{"compound": "La2Pd4GaSi3", "space_group": "P-4m2, tetragonal", "system": "(100) surface, top layer LaPd2Si2, then LaPd2GaSi and, on the other side, top layer LaPd2GaSi, then LaPd2Si2", "method": "r2SCAN", "surface energy averaged over both terminations [J m-2]": 1.29, "tensile surface stress averaged over both faces and all in-plane directions [N/m]": 1.9}
{"compound": "cubic K2Sn2O3", "system": "(110) surface, top layer a half-occupied layer of K2Sn2, then O, from the bulk band edges", "method": "r2SCAN", "ionisation energy [eV]": 2.0}
{"compound": "Ag2CdSnSe2S2", "space_group": "Fmm2", "system": "(101) surface, ending in Se2S over 2 Ag, from the bulk band edges", "method": "HSE06", "E_vac − E_CBM [eV]": 5.2}
{"compound": "BeZnSi2As4", "space_group": "I-4", "system": "(001) surface, ending in half a plane of ZnSi over 2 As, from the bulk band edges", "method": "HSE06", "ionisation energy [eV]": 4.8}
{"compound": "Cd2GeSiP4", "space_group": "I-4, tetragonal", "system": "(101) surface, top layer a half-occupied layer of P, then Cd, from the bulk band edges", "method": "HSE06", "ionisation energy [eV]": 5.2}
{"compound": "X1-Lu2SiO5", "system": "interstitial hydrogen (H_i)", "method": "r2SCAN with HSE06 band edges", "ε(1+/1-) − E_v [eV]": 4.07, "E_c − ε(1+/1-) [eV]": 2.28}
{"compound": "Cu8Si", "space_group": "I4/mmm, tetragonal", "system": "neutral copper monovacancy (VCu), 8h site at (0.34, 0.34, 0), Cu-rich conditions", "method": "r2SCAN", "energy of formation [eV]": 0.8}
{"compound": "Zr5Si0.75Ga2.25", "space_group": "P63/mcm", "system": "random alloy", "method": "r2SCAN", "mixing energy [meV atom⁻¹]": -6.4, "solid-solution interaction parameter W [eV per shared site]": -0.090, "total spin moment per atom [μ_B/atom]": 0.05, "ρ_calc [g cm⁻³]": 6.55, "deviation from Vegard's law, (V − V_Vegard)/V_Vegard [%]": -0.2}
{"compound": "Zn3O(SO4)2", "space_group": "P21/m, monoclinic", "system": "lithium atom occupying a zinc lattice site (LiZn), 2e site (0.37, 0.25, 0.26)", "method": "HSE06", "remark": "further charges may be stable", "ε(0/1-) − E_v [eV]": 0.66, "E_c − ε(0/1-) [eV]": 4.96}
{"compound": "Sr2P2S6", "space_group": "P21/c, monoclinic", "system": "bromine atom occupying a sulfur lattice site (BrS), Wyck. 4e, frac. coords 0.36 0.5 0.26, defect's lowest-energy growth limit", "method": "r2SCAN with HSE06 band edges", "formation energy at the VBM for charge state +1 [eV]": -0.59, "formation energy at the VBM for charge state 0 [eV]": 1.54, "formation energy at the VBM for charge state -1 [eV]": 3.76}
{"compound": "hexagonal VSi2", "system": "silicon vacancy migration, path: the easiest", "method": "r2SCAN on a learned potential's paths", "activation energy for migration [eV]": 0.63}
{"compound": "MgWRu2", "space_group": "Fm-3m, cubic", "system": "(111) surface, top layer a half-occupied layer of Mg, then Ru", "method": "r2SCAN", "work function [eV]": 3.9}
{"compound": "WNiP2", "space_group": "P63/mmc, hexagonal", "system": "neutral tungsten monovacancy (VW), W-rich limit", "method": "r2SCAN", "energy of formation [eV]": 2.8}
{"compound": "Tb3WO6(BO3)", "space_group": "P63, hexagonal", "system": "oxygen monovacancy (VO), 6c site (0.2, 0.73, 0.67)", "method": "r2SCAN with HSE06 band edges", "remark": "further charges may be stable; 4f levels left out", "ε(2+/1+) − E_v [eV]": 3.52, "E_c − ε(2+/1+) [eV]": 1.35, "ε(1+/0) − E_v [eV]": 3.77, "E_c − ε(1+/0) [eV]": 1.09}
{"compound": "BiCuO2", "space_group": "P21/m, monoclinic", "method": "r2SCAN+rVV10", "exfoliation energy [meV/Å²]": 40.5, "exfoliation energy per atom [meV atom⁻¹]": 108, "single-layer ionisation potential [eV]": 4.24}
{"compound": "(YxCa1−x)2Ru2O7 (x = 0.875)", "space_group": "Fd-3m, cubic", "system": "chemically disordered alloy", "method": "r2SCAN", "V/N [Å^3/atom]": 12}